Simulation summary

Task: estimate the r²SCAN molecular dynamics result for the recoil ejection of O from the surface of (10-10) surface of ruthenium, initially bare, with 2.2 oxygen atoms added per square nanometer (kick along the outward normal to the O atom, which has 3 O-Ru bonds to the surface and is outermost, 0.92 nm² cell at 0 K) (remark: not checked against measurements).
Answer: outward E_kin of O after escape (estimate for 6.315 eV recoil) 0.04 eV and outward E_kin of O after escape (estimate for 8.209 eV recoil) 2.15 eV

Q: What does r²SCAN give for an In atom (bonded to 6 O; 3.82 Å from the defect) at interstitial H (charge +1; as a hydroxyl; nearest metals Ga at 2.7 Å, Ga at 2.7 Å, In at 2.8 Å, In at 2.8 Å and In at 3.0 Å) in In-Ga-Zn oxide (amorphous, 4:1:1 metal atomic ratio) (remark: such values missed their lab check, which had only other elements; a learned potential made the glass)?
A: The ¹¹⁵In quadrupolar coupling constant C_Q is -139 MHz and the asymmetry ηQ of the quadrupole coupling tensor is 0.74.

Q: What does r²SCAN give for an O atom (bonded to 4 In; 3.26 Å from the defect) at an O vacancy with one H 2.4 Å away (charge -1; as H on metal; the missing O was bonded to 1 In, 1 Ga and 2 Zn; the metals nearest to the vacant site are In at 1.7 Å, In at 1.9 Å, Ga at 2.5 Å, In at 2.5 Å and In at 3.4 Å) in amorphous In-Ga-Zn oxide (In:Ga:Zn = 3:2:1) (remark: not checked against measurements; a learned potential made the glass; it may ionize in a larger cell; metals trap two of the electrons, and in HSE06 such forms are almost never as stable as charge +1; without the cell's charged background, about 0.2 eV higher per unit of positive charge; with the core hole its sign may differ)?
A: The initial-state O 1s core-level binding energy shift relative to the O average in the defect-free film is -0.14 eV and the initial-state O 1s core-level binding energy shift relative to the same atom in the defect-free structure is -0.23 eV.

Q: What does r²SCAN+rVV10 give for a Hf atom (bonded to 4 N, and to O of the surface) of intact adsorbed Hf(NEt2)4 on OH-terminated amorphous Al2O3 (7.2 OH nm⁻²) (coverage 0.45 per nm²) (remark: one small patch, and a learned potential made the glass; the surface is metastable, as it has a lower form; at best metastable, as a reacted form is lower)?
A: The distance from Hf to its nearest bonded N neighbour is 2.06 Å, the longest Hf–N bond length is 2.15 Å, the d(Hf–O_surf) is 2.31 Å and the vertical offset Δz from the highest non-H atom of the pre-adsorption surface is 1.7 Å.

Task: estimate the rev-vdW-DF2 result for MoCl5* → MoCl4* + Cl* on H-precovered, Si-terminated Mo3Si(110) (14.8 H/nm²) (1.35 nm² cell) (remark: this method missed its lab check on clean surfaces' barriers; the layer rearranges into a higher form than its reference, and a lower one may exist; a lower path, on which other bonds change too, may exist).
Answer: Ea from the adsorbed reactant 0.37 eV and transition-state destabilization relative to the clean surface, both energies referenced to the gas (positive = less stable) 0.68 eV

Q: What does ωB97M-V//ωB97X-D3(BJ) give for the vapor-phase ligand metathesis of WOCl4 with In(CH3)3 giving WO(CH3)Cl3 and In(CH3)2Cl (remark: not checked against measurements)?
A: The relative enthalpy ΔH of the singlet TS in step 2 of 2 at 298 K (separated reactants as zero) is -32.4 kJ/mol.

Task: estimate the r²SCAN+rVV10 result for t-Hf0.5Zr0.5O2:Ba (P42/nmc) with 3.12% Ba on the cation sublattice and 1.56% charge-compensating V_O on the O sublattice (clamped to the polar phase's (111) plane at +3% biaxial strain, in its own lowest orientation, one quasi-random Zr16Hf15BaO63 cell) (remark: this method missed its lab check; the tetragonal cell is distorted, and is tetragonal only on average).
Answer: energy relative to the polar orthorhombic Pca2_1 film 27.2 meV per formula unit

Q: What does optB88-vdW//rev-vdW-DF2 give for the SiH3Cl* → SiH3* + Cl* step on Si-terminated CoSi2(111) at a CH2CHCH2 precoverage of 6.3 nm⁻² (1.12 nm² cell) (remark: not checked against measurements; the surface itself rearranges; the layer rearranges into a higher form than its reference, and a lower one may exist; the search may have missed a lower arrangement of the layer)?
A: The ΔEr (each adsorbed species calculated separately) is 0.30 eV.

Q: What does r²SCAN give for N incorporated on the O sublattice neighboring N incorporated on the O sublattice (N(O)–N(O)) in monoclinic HfO2 (on the O site with 3 Hf neighbours at a mean 2.08 Å and the O site with 3 Hf neighbours at a mean 2.08 Å, net spin 1 μB at charge +3 and 2 μB at charge +2, in a metastable form at charge +2) (remark: it has rearranged away from the named sites; such values missed their lab check)?
A: The Franck–Condon shift dFC in charge state +3, from the geometry of charge state +2 is 1.32 eV, the Huang–Rhys factor in charge state +3, starting from the geometry of charge state +2 is 36, the accepting-mode phonon energy ħΩ for charge state +3, along the +3/+2 configuration coordinate is 32 meV, the Franck–Condon shift dFC in charge state +2, from the geometry of charge state +3 is 1.32 eV, the Huang–Rhys factor in charge state +2, starting from the geometry of charge state +3 is 31 and the accepting-mode phonon energy ħΩ for charge state +2, along the +3/+2 configuration coordinate is 37 meV.

Task: estimate the binary-encounter-Bethe (BEB) theory on G0W0 levels//ωB97X-D3(BJ) result for gaseous AlCl2(Me-amd) (name: dichloro(N,N'-dimethylacetamidinato)aluminium) (remark: not checked against measurements).
Answer: total cross section for ionization by electron impact at 70 eV 24.4 Å², total cross section for ionization by electron impact at 100 eV 23.6 Å², total cross section for ionization by electron impact at 200 eV 18.5 Å², total cross section for ionization by electron impact at 500 eV 10.7 Å² and total cross section for ionization by electron impact at 1000 eV 6.46 Å²

Task: estimate the r²SCAN result for an interstitial H atom neighboring Zr incorporated on the La sublattice (H(i)–Zr(La)) in hexagonal La2O3 in P-3m1 (charge +2, C1 symmetry, local vibrational mode: the 3rd highest of 3 found about its light atoms, a bend or wag of H across its bond to O) (remark: the structure may be metastable in r2SCAN; further local modes may be missing).
Answer: deuterium isotopic shift Δν in the harmonic approximation (D substituted for the defect H) -250.0 cm⁻¹ and H/D wavenumber ratio in the harmonic approximation on deuteration of the defect 1.381

Task: estimate the harmonic transition-state theory on optB88-vdW//rev-vdW-DF2 result for the bond-breaking step MoO2I2* → MoO2I* + I* on silicon-precovered molybdenum (321), 5.4 Si nm⁻² (1.11 nm² cell) (remark: the same calculation in rev-vdW-DF2 missed its lab check on clean surfaces' barriers; may be too fast, as any rise to the separated fragments isn't counted).
Answer: log10 of the reaction probability per incident gas molecule at 300 °C 0.0

Task: estimate the HSE06 on r²SCAN geometries result for a Zn atom (bonded to 4 O; 3.78 Å from the defect) at an O vacancy (charge 0; the missing O was bonded to 4 Zn; nearest metals Zn at 1.7 Å, Zn at 1.8 Å, Zn at 2.0 Å, Zn at 3.1 Å and Zn at 3.3 Å) in a-GaZnO (Ga:Zn = 1:2) (remark: such values missed their lab check; a learned potential made the glass).
Answer: ⁶⁷Zn quadrupolar coupling constant C_Q 20.0 MHz

Q: What does HSE06 give for an interstitial O atom neighboring P incorporated on the C sublattice (O(i)–P(C)) in 4H-SiC (4H polytype, charge 0, spin 1/2, on the quasi-cubic site of C, about C1 symmetry, nucleus: Si with 1 O at 1.62 Å and 3 C at 1.85 to 1.89 Å, with the most spin) (remark: this charge is never the stable one; probably depends on the cell's size; sensitive to the k-mesh)?
A: The N↑ − N↓ in the atom's Voronoi cell is 0.153 electrons, the s-projected spin magnetization within the atom's PAW sphere is 0.013 electrons, the p contribution to the site's PAW-sphere spin magnetisation is 0.043 electrons and the d-projected spin magnetization within the atom's PAW sphere is 0.015 electrons.

Task: estimate the RPBE//rev-vdW-DF2 result for the reaction Al(Me-amd)(CH3)* → Al(CH3)* + Me-amd* on Al/Ru-terminated RuAl(110) (Me-amd: N,N'-dimethylacetamidinate).
Answer: Ea from the adsorbed reactant 0.70 eV

Task: estimate the r²SCAN+rVV10 result for the reaction B-N + HBr → B-Br + H-N of one molecule with one B-N bond in amorphous sp² network of BN (at one 1.44 Å bond picked as typical, with the attacked B bonded to 3 N, and the leaving N to 3 B at angles of 110° and 119° to the bond, at the transition state) (remark: the glass is a bond-switching model; the highest of 3 saddles).
Answer: q_Bader(attacked B) 2.26 e, net Bader charge on the departing N -2.15 e, q_Bader(Br of the molecule) -0.35 e and net Bader charge on the transferring H 0.31 e

Task: estimate the G0W0@ωB97X-D3(BJ)//ωB97X-D3(BJ) result for gaseous SiCl2I2 (name: dichlorodiiodosilane).
Answer: negative of the energy of occupied level 7 relative to vacuum, counted from the highest, degenerate levels grouped 12.6 eV, negative of the energy of occupied level 8 relative to vacuum, counted from the highest, degenerate levels grouped 14.0 eV, negative of the energy of occupied level 9 relative to vacuum, counted from the highest, degenerate levels grouped 14.8 eV and negative of the energy of occupied level 10 relative to vacuum, counted from the highest, degenerate levels grouped 17.4 eV

Q: What does r²SCAN+rVV10 give for HfO2:(Mg,Nb) in the polar Pca2₁ phase, on 3.12% and 6.25% of cation sites respectively (stress-free, one quasi-random Hf29Nb2MgO64 cell)?
A: The mean static relative permittivity at constant strain is 21.9, the static relative permittivity εr along the long axis a at constant strain is 19.5, the ε22^S (static) is 24.0 and the static dielectric constant along the polar c axis at fixed strain is 22.3.

Q: What does HSE06 on r²SCAN geometries give for an O atom (bonded to 2 In and 1 Ga; 2.99 Å from the defect) at an O vacancy (charge +2; the missing O was bonded to 3 In and 1 Ga; nearest metals Ga at 2.3 Å, In at 2.3 Å, In at 2.4 Å, In at 2.7 Å and Ga at 2.9 Å) in a-InGaO (In:Ga = 1:2) (remark: such values missed their lab check; a learned potential made the glass)?
A: The ¹⁷O quadrupole coupling constant (C_Q) is 5.53 MHz.

Q: What does r²SCAN+rVV10 give for a slab model of the antipolar orthorhombic Pbca Hf0.5Zr0.5O2 (001) surface (free-standing, 6 cation layers) (indexed on a 10.0 × 5.2 × 5.1 Å cell, Hf and Zr in alternate planes, bare, doped with 2 Gd for Hf and 1 O vacancy per 53 Å² cell, dopants in the second cation layer) (remark: not checked against measurements; includes a lasting rearrangement of the host)?
A: The average bond-vector change from doping in cation layer 1, counting from the doped side is 0.94 Å, the average bond-vector change from doping in cation layer 2, counting from the doped side is 0.91 Å, the average bond-vector change from doping in cation layer 3, counting from the doped side is 0.37 Å, the average bond-vector change from doping in cation layer 4, counting from the doped side is 0.05 Å, the average bond-vector change from doping in cation layer 5, counting from the doped side is 0.02 Å and the average bond-vector change from doping in cation layer 6, counting from the doped side is 0.01 Å.

Task: estimate the B3LYP-D4/C-PCM with 12 explicit outer waters result for [Fe(NH2OH)2(H2O)4]²⁺(aq) (octahedral, quintet, ligand bound by 1 O on N and 1 amine N, protonated at O on N and amine N; ligand, in any protonation state: hydroxylamine).
Answer: mean bond length from Fe to the ligand's O on N 2.130 Å, average bond distance between Fe and the amine N of the ligand 2.243 Å, average Fe–OH₂ bond length 2.171 Å, total number of HBs donated to the outer solvating waters 9 and number of H-bonds accepted from outer-shell waters 6

Task: estimate the RPBE ΔSCF on r²SCAN+rVV10 geometries result for a C atom (in C2H6N; bonded to 3 H and N; one of 2 alike) of the adsorbed product of the step Ti(NMe2)4 → Ti(NMe2)3* + NMe2* on bare Pt(111) (coverage 0.94 per nm²) (remark: not checked against measurements; the program warned about the relaxation's electronic state; the product may have lower forms).
Answer: core-level C 1s binding-energy shift (relative to C bonded to 3 H and N in gaseous Ti(NMe2)4, a mean over 8 such atoms, after adding the adsorbate-free surface's work function) -0.22 eV

Q: What does r²SCAN give for a Ga atom (bonded to 4 O; 3.70 Å from the defect) at an O vacancy (charge +2; the missing O was bonded to 2 Ga and 2 Zn; nearest metals Ga at 2.1 Å, Ga at 2.3 Å, Zn at 2.4 Å, Zn at 2.7 Å and Ga at 3.6 Å) in a-GaZnO (Ga:Zn = 2:1) (remark: such values missed their lab check; a learned potential made the glass)?
A: The NQCC C_Q for Ga-71 is -14.4 MHz and the asymmetry ηQ of the quadrupole coupling tensor is 0.53.

Q: What does PBEsol on HSE06 geometries give for Bi on Hf's site in HfSiO4 in I41/amd (charge 0, spin 1/2, about D2d symmetry, nucleus: Si with 4 O at 1.62 to 1.63 Å, 3.03 Å from the atom with the most spin, mean of 2 alike)?
A: The N↑ − N↓ in the atom's Voronoi cell is 0.006 electrons.